| crystal | functional | remark | E_ads (vs. isolated atom, negative = bound) [eV] |
|---|---|---|---|
| individual Cu ad-atom on Cu(100) whose topmost layer has one in four atoms replaced by Pt | RPBE | the same calculation in r2SCAN+rVV10 missed its lab check on metal adatoms; the added element's arrangement is assumed | -2.593 |
| one Ru atom adsorbed on the Ta(110) slab with an applied equibiaxial tensile strain of 3% | r2SCAN+rVV10 | this method missed its lab check on metal adatoms | -6.898 |
| single adatom of Cu on W(110) with one quarter of its top-layer sites taken by Pt | RPBE | the same calculation in r2SCAN+rVV10 missed its lab check on metal adatoms; the added element's arrangement is assumed | -2.983 |
| a single Hf adatom on Ru(0001) | r2SCAN+rVV10 | this method missed its lab check on metal adatoms | -7.511 |
| N monomer on Al(111) | r2SCAN+rVV10 | not checked against measurements | -6.308 |
| single Hf atom adsorbed on clean TiN(100) | rev-vdW-DF2 | the same calculation in r2SCAN+rVV10 missed its lab check on metal adatoms; the program warned about an electronic state | -3.829 |
| isolated Ni adatom on a 1T-HfS2 monolayer | rev-vdW-DF2 | the same calculation in r2SCAN+rVV10 missed its lab check on metal adatoms; the program warned about an electronic state | -4.443 |
| a single Ir adatom on bare WC(0001), ending in W | RPBE | the same calculation in r2SCAN+rVV10 missed its lab check on metal adatoms | -6.596 |